First-principles data

compound & space group & method & result \\
\hline
KNa2RhF6 & P21/c & r2SCAN & hole mass (at 3° from a) 16 m_e \\
K$_2$TcF$_6$ & P$\bar{3}$m1 & r2SCAN & hole mass (in the ab plane) 12 m_e \\
C$_{11}$H$_{10}$O$_2$ & P$\bar{1}$ & r²SCAN+rVV10 & hole mass (at 3° from a) 1.3 m_e; hole mass (at 14° from the normal to the ab plane) 4.0 m_e; hole mass (normal to the ac plane) 40 m_e \\
KLuTe$_2$ & R$\bar{3}$m & r²SCAN+rVV10 & hole mass (in the ab plane) 0.35 m_e; hole mass (along c) 2.4 m_e \\
Tl$_2$Au$_2$P$_2$Se$_6$ & C2/m & r²SCAN+rVV10 & hole mass (along b) 0.53 m_e; hole mass (at 11° from [101]) 0.70 m_e; hole mass (at 14° from [10−1]) 3.1 m_e \\
Ba$_2$Sb$_2$S$_5$ & Ima2 & r²SCAN+rVV10 & hole mass (along b) 0.20 m_e; hole mass (along c) 0.21 m_e; hole mass (along a) 0.23 m_e \\
AgRuO$_3$ & R$\bar{3}$c & r2SCAN & hole mass (in the ab plane) 1.1 m_e; hole mass (along c) 2.9 m_e \\
C$_{10}$H$_6$CuN$_4$NiS$_4$ & P4$_2$/mmc & r²SCAN+rVV10 & hole mass (in the ab plane) 2.4 m_e; hole mass (along c) 0.66 m_e \\
BaS$_2$ & Immm & r²SCAN+rVV10 & hole mass (along a) 0.56 m_e; hole mass (along b) 0.74 m_e; hole mass (along c) 0.98 m_e \\
BaLaGaS4 & P21/m & r²SCAN+rVV10 & hole mass (along b) 0.26 m_e; hole mass (at 7° from a) 2.8 m_e; hole mass (at 7° from the normal to the ab plane) 5.5 m_e \\
C$_{20}$H$_{20}$Cl$_2$CoN$_4$O$_{10}$ & P$\bar{1}$ & r²SCAN+rVV10 & hole mass (along [111]) 5.3 m_e \\
Li$_2$CaPbBr$_6$ & R3 & r²SCAN+rVV10 & hole mass (in the ab plane) 1.8 m_e; hole mass (along c) 3.3 m_e \\